{"formula": "monoclinic RbPN2", "sg": "C2/c", "xc": "DFT-r2SCAN", "average QTAIM charge of Rb [e]": 0.87, "average QTAIM charge of P [e]": 3.49, "average QTAIM charge of N [e]": -2.18}
{"formula": "monoclinic Li2In2SiSe6", "sg": "Cc", "xc": "r2SCAN+rVV10", "average QTAIM charge of Li [e]": 0.89, "average QTAIM charge of In [e]": 1.16, "average QTAIM charge of Si [e]": 2.31, "average QTAIM charge of Se [e]": -1.07}
{"formula": "monoclinic Sn2SCl2", "sg": "P21/m", "xc": "r2SCAN+rVV10", "average QTAIM charge of Sn [e]": 1.14, "average QTAIM charge of S [e]": -0.97, "average QTAIM charge of Cl [e]": -0.66}
{"formula": "Mg3ZrIn4", "sg": "I4/mmm", "xc": "DFT-r2SCAN", "average QTAIM charge of Mg [e]": 1.47, "average QTAIM charge of Zr [e]": 0.78, "average QTAIM charge of In [e]": -1.29}
{"formula": "orthorhombic Sr5In2N4", "sg": "Cmce", "xc": "DFT-r2SCAN", "average QTAIM charge of Sr [e]": 1.37, "average QTAIM charge of In [e]": 0.30, "average QTAIM charge of N [e]": -1.82}
{"formula": "V3O5", "sg": "P2/c", "xc": "r2SCAN+U", "average QTAIM charge of V [e]": 2.04, "average QTAIM charge of O [e]": -1.22}
{"formula": "Sc6CoSn2", "sg": "P-62m", "xc": "DFT-r2SCAN", "average QTAIM charge of Sc [e]": 1.29, "average QTAIM charge of Co [e]": -3.30, "average QTAIM charge of Sn [e]": -2.23}
{"formula": "CaGa5", "sg": "I4/mmm", "xc": "DFT-r2SCAN", "average QTAIM charge of Ca [e]": 1.40, "average QTAIM charge of Ga [e]": -0.28}
{"formula": "orthorhombic BaPuO4", "sg": "Pbcm", "xc": "r2SCAN+U", "average QTAIM charge of Ba [e]": 1.64, "average QTAIM charge of Pu [e]": 2.69, "average QTAIM charge of O [e]": -1.08}
{"formula": "Ni5RuZn6", "sg": "Cmmm", "xc": "DFT-r2SCAN", "average QTAIM charge of Ni [e]": -0.21, "average QTAIM charge of Ru [e]": -0.49, "average QTAIM charge of Zn [e]": 0.25}
{"formula": "cubic PrRh3B", "sg": "Pm-3m", "xc": "DFT-r2SCAN", "average QTAIM charge of Pr [e]": 1.58, "average QTAIM charge of Rh [e]": -0.49, "average QTAIM charge of B [e]": -0.12}
{"formula": "Mg2In", "sg": "Pnma", "xc": "DFT-r2SCAN", "average QTAIM charge of Mg [e]": 1.29, "average QTAIM charge of In [e]": -2.58}
{"formula": "monoclinic C6H4AgNO2", "sg": "P21/c", "xc": "r2SCAN+rVV10", "average QTAIM charge of Ag [e]": 0.65, "average QTAIM charge of C [e]": 0.45, "average QTAIM charge of O [e]": -1.24, "average QTAIM charge of N [e]": -1.31, "average QTAIM charge of H [e]": 0.10}
{"formula": "tetragonal Ti3Fe2Co", "sg": "P4/mmm", "xc": "DFT-r2SCAN", "average QTAIM charge of Ti [e]": 1.28, "average QTAIM charge of Fe [e]": -1.28, "average QTAIM charge of Co [e]": -1.27}
{"formula": "Tl2F5", "sg": "C2/c", "xc": "DFT-r2SCAN", "average QTAIM charge of Tl [e]": 1.73, "average QTAIM charge of F [e]": -0.69}
{"formula": "LaMg7", "sg": "P-6m2", "xc": "DFT-r2SCAN", "average QTAIM charge of La [e]": 0.00, "average QTAIM charge of Mg [e]": 0.00}
{"formula": "CuTi2(PO4)3", "sg": "R-3c", "xc": "DFT-r2SCAN", "average QTAIM charge of Cu [e]": 0.91, "average QTAIM charge of Ti [e]": 2.45, "average QTAIM charge of P [e]": 3.91, "average QTAIM charge of O [e]": -1.46}
{"formula": "trigonal Tl3Mg2CoF9", "sg": "P-3m1", "xc": "r2SCAN+U", "average QTAIM charge of Tl [e]": 0.88, "average QTAIM charge of Mg [e]": 1.80, "average QTAIM charge of Co [e]": 1.55, "average QTAIM charge of F [e]": -0.86}
{"formula": "LaFe4Sn6", "sg": "I-42m", "xc": "DFT-r2SCAN", "average QTAIM charge of La [e]": 1.41, "average QTAIM charge of Fe [e]": -0.02, "average QTAIM charge of Sn [e]": -0.22}
{"formula": "MnFeCo2", "sg": "Imm2", "xc": "DFT-r2SCAN", "average QTAIM charge of Mn [e]": 0.41, "average QTAIM charge of Fe [e]": 0.16, "average QTAIM charge of Co [e]": -0.28}
{"formula": "monoclinic Ca2AgAl6", "sg": "C2/m", "xc": "DFT-r2SCAN", "average QTAIM charge of Ca [e]": 1.31, "average QTAIM charge of Ag [e]": -1.78, "average QTAIM charge of Al [e]": -0.14}
{"formula": "Sr2GaTaO6", "sg": "C2/m", "xc": "DFT-r2SCAN", "average QTAIM charge of Sr [e]": 1.63, "average QTAIM charge of Ga [e]": 2.04, "average QTAIM charge of Ta [e]": 2.98, "average QTAIM charge of O [e]": -1.38}
{"formula": "trigonal KMnTc2O8", "sg": "P-3m1", "xc": "DFT-r2SCAN", "average QTAIM charge of K [e]": 0.89, "average QTAIM charge of Mn [e]": 1.69, "average QTAIM charge of Tc [e]": 2.49, "average QTAIM charge of O [e]": -0.95}
{"formula": "orthorhombic Ba2Ge5N8", "sg": "Pmn21", "xc": "DFT-r2SCAN", "average QTAIM charge of Ba [e]": 1.50, "average QTAIM charge of Ge [e]": 2.10, "average QTAIM charge of N [e]": -1.69}
{"formula": "monoclinic TlZrS2F", "sg": "P21/m", "xc": "DFT-r2SCAN", "average QTAIM charge of Tl [e]": 0.76, "average QTAIM charge of Zr [e]": 2.34, "average QTAIM charge of S [e]": -1.17, "average QTAIM charge of F [e]": -0.76}
{"formula": "tetragonal Ba2Pt3InSn4", "sg": "P-4m2", "xc": "DFT-r2SCAN", "average QTAIM charge of Ba [e]": 1.28, "average QTAIM charge of Pt [e]": -1.28, "average QTAIM charge of In [e]": 0.11, "average QTAIM charge of Sn [e]": 0.29}
{"formula": "Cs2BaU2O7", "sg": "I4/mmm", "xc": "r2SCAN+U", "average QTAIM charge of Cs [e]": 0.84, "average QTAIM charge of Ba [e]": 1.60, "average QTAIM charge of U [e]": 2.79, "average QTAIM charge of O [e]": -1.27}
{"formula": "hexagonal HoMn2", "sg": "P63/mmc", "xc": "DFT-r2SCAN", "average QTAIM charge of Ho [e]": 1.26, "average QTAIM charge of Mn [e]": -0.63}
{"formula": "triclinic NaCaB5O6(OH)6·5H2O", "sg": "P-1", "xc": "r2SCAN+rVV10", "average QTAIM charge of Na [e]": 0.89, "average QTAIM charge of Ca [e]": 1.66, "average QTAIM charge of H [e]": 0.63, "average QTAIM charge of B [e]": 2.43, "average QTAIM charge of O [e]": -1.46}
{"formula": "orthorhombic BaRh2In5", "sg": "Immm", "xc": "DFT-r2SCAN", "average QTAIM charge of Ba [e]": 1.26, "average QTAIM charge of Rh [e]": -1.03, "average QTAIM charge of In [e]": 0.16}
{"formula": "Ca2Zn2In", "sg": "C2/m", "xc": "DFT-r2SCAN", "average QTAIM charge of Ca [e]": 1.34, "average QTAIM charge of Zn [e]": -0.96, "average QTAIM charge of In [e]": -0.76}
{"formula": "CaHf4(PO4)6", "sg": "R-3", "xc": "DFT-r2SCAN", "average QTAIM charge of Ca [e]": 1.71, "average QTAIM charge of Hf [e]": 2.85, "average QTAIM charge of P [e]": 3.92, "average QTAIM charge of O [e]": -1.53}